DFT results

Calculations on In2Ni4CaLa (space group #187) with GGA-PBEsol yield a near-Fermi-level density of states (DOS, window half-width ≈ 0.2 eV) of 0.647 states/eV per atom, a Voigt–Reuss–Hill shear modulus of 28.81 GPa, a Hill-averaged Young's modulus of 74.99 GPa, an elastic constant C11 of 145.8 GPa, an elastic constant C12 of 82.35 GPa and an elastic constant C13 of 26.72 GPa.
With AM05, we obtain for Y2C (space group #63) (remark: doubtful: it includes the strain energy of another functional's geometry) an energy relative to the R-3m phase of 89.93 meV atom⁻¹.